Formula, Space group, Case, Theory, Remark, Result, experimental value
LaNiGeN, P4/nmm, -, DFT (r2SCAN), the magnetic order is undecided, max. atomic moment 0.35 μ_B; saturation magnetization 0.00 T; modulus of the electron spin polarization P(EF) 0.00 %; energetic preference for ferromagnetism over the lowest-lying alternative ordering -3 meV per magnetic atom, -
ZrBiO₄, "P-1, no. 2", -, r2SCAN+rVV10, -, mean atomic volume 13.0 Å^3/atom, -
Ga₆Pt₄Zr, "P-6m2, no. 187", -, DFT (r2SCAN), -, E_f -0.66 eV per atom, -
Ga₂Au₃Y, "C2/m, no. 12", -, DFT (r2SCAN), -, magnetization M 0.00 μ_B/atom, -
double perovskite Ba₂NaIO₆, -, -, r2SCAN+rVV10, -, magnetization M 0.00 μ_B/atom, -
MnCo8, I4/mmm, (110) surface, DFT (r2SCAN), -, surface energy σ 2.33 J m⁻², -
Co₃Ba₄O₁₀, "Cmce, no. 64", -, DFT (r2SCAN), -, rigidity modulus 46 GPa; modulus of elasticity in tension 121 GPa, -
DyKTe₂, "R-3m, no. 166", -, G0W0 from r2SCAN, 4f levels left out, theoretical G0W0 band gap 2.71 eV, -
SnHg₆K₂, "P-3m1, no. 164", -, DFT (r2SCAN), -, mean atomic volume 29.0 Å^3/atom, -
LiC₅O₄NH₈, "P1, no. 1", -, r2SCAN+D4, -, theoretical min. direct gap 5.59 eV, -
MoMgO₄, "I4₁/a, no. 88", -, hybrid DFT (HSE06), -, E_f -2.21 eV per atom, MoMgO4 (C2/m): formation enthalpy = -329.9 kcal/mol (298 K)
Bi₄Si₃O₁₂, "I-43d, no. 220", metal: Li, DFT (r2SCAN), -, reduction limit V_red (vs. Li) 2.39 V; theoretical Li capacity of the first reduction plateau 136 mAh/g, -
Bi₃LaTe₆, "P2₁/m, no. 11", -, DFT (r2SCAN), -, ΔE for the lowest-energy site swap of two unlike atoms 0.48 eV, -
FeSb3C8N8H20F24, P1, element: Fe, r2SCAN+rVV10, -, maximum isomer shift difference Δδ between ⁵⁷Fe sites 0.00 mm/s; ⁵⁷Fe Mössbauer quadrupole splitting ΔEQ 0.04 mm/s, -
ZnSr₂AsP, "Cmc2₁, no. 36", -, r2SCAN+rVV10, -, magnetization M 0.00 μ_B/atom, -
Ta₂Te, "P4/nmm, no. 129", -, optB86b-vdW, -, E_exf per unit area 33.3 meV/Å², -
(100) NaCl-type BaPo surface, -, -, DFT (r2SCAN), -, ionization potential (IP) 4.38 eV, -
(312) InKSe₂ surface, "I-42d, no. 122", -, r2SCAN+rVV10, -, surface energy σ 0.48 J m⁻², -
Tl₂Te₃O₇, "P-1, no. 2", -, DFT (r2SCAN), -, E_f -1.04 eV per atom, -
(11-20) hcp Hf surface, "P6₃/mmc, no. 194", -, r2SCAN+rVV10, -, WF 3.20 eV, "Hf (P63/mmc): work function = 3.53 eV (thermal work function, thermionic)"
Mg₂₆CuSe₂₇, "Fm-3m, no. 225", -, DFT (r2SCAN), -, E_f -1.40 eV per atom, -
Nb₂Ba₃S₇, "I4/mmm, no. 139", -, DFT (r2SCAN), -, bulk elastic modulus 74 GPa, -
InSrGeH, "P3m1, no. 156", -, DFT (r2SCAN), -, mass density 5.22 g/cc; formation energy with respect to competing phases 3 meV/atom; E_coh 3.10 eV per atom, -
ZrPdSn, F-43m, (100) surface, r2SCAN+rVV10, -, surface energy σ 1.93 J m⁻², -